According to HISS, C_Si near the 4H-SiC(112̄0)/SiO₂ interface (d = 2.3 Å into 4H-SiC from interface 1) (remark: one site in one model; the same calculation in HSE06 missed its lab check) has an E(+1/0) − EV in terms of the 4H-SiC valence band edge of 0.00 eV.